DFT results

According to LC-ωPBE, Ga2TeSSe (Cc) (remark: doubtful: the cell and its end members may not have kept one structure) has a ΔH_mix relative to Ga2S2Se (I41md) and Ga2Te2Se (I41md) of -1.407 meV per atom.